Calculated properties

Q: What does HSE give for a sheet of Hf3ZrS8?
A: The ionization potential is 7.04 eV.

Q: What does GGA-PBEsol give for Co₄Ge₄V₃W [Pm]?
A: The enthalpy of formation is -0.31 eV per atom.

Task: estimate the EV93 result for AgAuAl2STe3 [P1].
Answer: electron effective mass 0.15 m_0

Q: What does r2SCAN+D3(BJ) give for Pt3TeSe3S2 [Cm]?
A: The average nearest-neighbor distance around S (CN = 3) is 2.416 angstrom and the average nearest-neighbor distance around Se (CN = 3) is 2.516 angstrom.

Task: estimate the HSE result for a neutral Ge monovacancy (site 9 of 12) in Ge₁₂SiSn [R3m] (42-atom supercell, referenced to the pure elements) (remark: doubtful: it includes the strain energy of another functional's geometry).
Answer: E_form 3.23 eV

Q: What does GGA-PBEsol give for Mg₂SSe₄Zn₃ [Imm2]?
A: The enthalpy of formation is -0.91 eV per atom.

Task: estimate the TM result for the (11-20) face of Au₃Sr [R-3m] (d_slab = 11.7 Å).
Answer: DOS within ~0.2 eV of EF 0.353 states/eV per atom

Q: What does HSE give for YScTa2Ir4P4 [Pm]?
A: The theoretical density is 10.86 g/cm^3, the average nearest-neighbor distance is 2.496 angstrom, the cell length a is 5.947 angstrom, the cell length b is 4.207 angstrom, the unit-cell parameter c is 8.488 angstrom and the cell angle beta (conventional cell) is 90.66 deg.

Task: estimate the HSE result for a neutral Pt vacancy (site 2 of 4) in Sc2Pt9Zn [P4/mmm] (24-atom cell).
Answer: DOS within ~0.4 eV of EF 0.522 states/eV per atom

Q: What does GGA-PBEsol give for As₂Ba₅P [Ama2]?
A: The volume per atom is 35.7 Å³/atom.

Q: What does PBEsol+DMFT give for Co₅MnTa₄V₂ [Amm2]?
A: The largest screened d-shell local moment in the paramagnetic phase is 1.205 μ_B, the max. instantaneous d moment is 2.313 μ_B and the mass enhancement m*/m is 1.469.

Q: What does RS-DDH give for AgF₄Na [Fmmm]?
A: The calculated gap between the highest occupied and lowest unoccupied levels is 4.974 eV.

Q: What does GGA-PBEsol give for a neutral Sn monovacancy in La₃Sb₂Sn [Immm] (30-atom supercell, referenced to the pure elements)?
A: The E_form is 1.31 eV.

Task: estimate the HSE result for Co₅GaMn₆ [Cmmm].
Answer: DOS within ~0.4 eV of EF 0.387 states/eV per atom, spin polarisation in the vicinity of the Fermi level -34.65 % and maximum local spin moment 3.621 μ_B

Task: estimate the r²SCAN result for Li substituting for Mg (site 2 of 2) in Mg2Cd4SeTe5 [Pmm2] (1 in 4).
Answer: energy of substitution 1.24 eV

Q: What does MS-PBEl give for substitutional Mn on the Nb site in niobium subcarbide (Nb₂C) [P-3m1] (sublattice concentration 1/18)?
A: The DOS within ~0.4 eV of EF is 0.451 states/eV per atom, the spin polarisation in the vicinity of the Fermi level is -0.04 % and the maximum local spin moment is 3.096 μ_B.